compound & symmetry & system & method & remark & result \\
\hline
3C-silicon carbide & F-43m & $\mathrm{O_{C}}$, +2 charge state, 1 × 10²⁰ defects per cm³, at 300 K within the relaxation time approximation, excluding scattering by free carriers & HSE06 (partly with r2SCAN force constants) + T-matrix and Boltzmann transport & the same calculation in r2SCAN missed its lab check on dopants that give free carriers; the defect's scattering is probably a little low; may not be converged in the phonon mesh & frequency up to which the spectral thermal conductivity integrates to 50% of κ$_{lat}$ 3.4 THz; phonon mean free path Λ corresponding to a normalized cumulative thermal conductivity of 50% 1100 nm \\
MoOF$_4$ + H$_2$ → MoH(OH)F$_4$ (addition, gas phase) & - & - & PW6B95-D3(BJ)//ωB97X-D3(BJ) & not checked against measurements & 298 K reaction enthalpy 122.1 kJ mol⁻¹ \\
SnSe$_2$ monolayer on a polar single-layer CuInP$_2$Se$_6$ substrate & - & √3×√3 supercell stacked on 1×1 with a 30° rotation, lattice mismatch taken up by the polar layer, whose dipole points away from the SnSe$_2$ on its side without Cu & rev-vdW-DF2 with spin-orbit coupling & not checked against measurements & valence band maximum relative to the vacuum above (at Γ in the supercell's folded zone) -6.092 eV; layer 1 character of the valence-band maximum (bottom layer = 1) 14 %; layer 2 character of the valence-band maximum (bottom layer = 1) 86 %; vacuum-aligned CBM (top-surface vacuum, supercell Γ) -5.534 eV; CBM weight on layer 1 from the bottom 92 %; CBM weight on layer 2 from the bottom 8 % \\
Br/Si(111) & - & reaction H2(g) + Br* → H* + HBr(g) (exchange with a surface group; the two bonds swap partners) at a surface Si atom, surface cell area 1.15 nm² & HSE06-D3(BJ)//r2SCAN+rVV10 with a CCSD(T) cluster correction & not checked against measurements & reaction energy ΔE, separated reactants → separated products 0.75 eV; reaction energy ΔE, separated reactants → adsorbed products (before desorption) 0.48 eV; energy required to desorb the gaseous product 0.27 eV \\